- Ga3AlAs4 (Amm2), neutral As-on-Al antisite, 32-atom cell, from the pure elements: PET-OMat-S (machine-learned potential) formation energy 2.17 eV
- CuPt-ordered Ga0.5Al0.5As (R3m, rhombohedral), (11-20)-oriented surface, thickness t = 8.0 Å: DFT (PBEsol) ionization energy 5.19 eV
- CoNiSi2 (Pmm2): DFT (r2SCAN) magnetic moment 0.12 μB per atom
- In2AlAs3 (I-4m2, tetragonal), (100)-oriented surface, thickness t = 4.2 Å: optB88-vdW electron affinity 3.53 eV
- vanadium(IV) sulfide (P63/mmc, hexagonal), 2D sheet, 1 ML: DFT-LDA (remark: doubtful) work function 6.26 eV
- WS2, sheet: DFT-LDA electron affinity 4.15 eV
- LaNiZnSi (Cmmm, orthorhombic), (100)-oriented surface, thickness t = 6.2 Å: DFT (r2SCAN) (remark: doubtful: it includes the strain energy of another functional's geometry) surface energy 1.25 J/m²
- C15 NbCr2, Mo on the Cr site, sublattice concentration 1/16: DFT (r2SCAN) (remark: doubtful) density of states within about 0.4 eV of the Fermi level 0.933 states/eV per atom
- ordered InP0.8As0.2 (R3m, rhombohedral): PET-OMat-S (machine-learned potential) formation energy -0.23 eV per atom
- CaAl2C2 (P2/m, monoclinic), (110)-oriented surface, thickness t = 5.0 Å: DFT (PBE) electron affinity 3.17 eV
- ScYAlN3 (P3m1, trigonal), Pb on the Y site, sublattice concentration 1/4: DFT (PBEsol) (remark: doubtful: the moment doesn't fit the electron count, so bands are partly filled on this k-mesh) net spin moment of the cell 0.554 μB, largest spin moment on one atom 0.098 μB
- Na4PdPtAs4 (C2/m, monoclinic): PET-OMat-S (machine-learned potential) formation energy -0.42 eV per atom
- TaW3 (Cmmm): PET-OMat-S (machine-learned potential) volume 16.6 Å³ per atom
- antimony(III) sulfide (Pnma, orthorhombic), 2D sheet, number of layers: 2: PBE+D3(BJ) mean distance to the nearest neighbour 2.529 Å, height between the outermost atoms 10.46 Å, mean spacing of the layers 5.633 Å
- Al2GeSiO7 (Cm, monoclinic): DFT (PBEsol) formation energy -2.61 eV per atom
- Li4AgCuSb2 (R3m, rhombohedral), (11-20)-oriented surface, thickness t = 11.5 Å: vdW-DF-C09 ionization energy 3.50 eV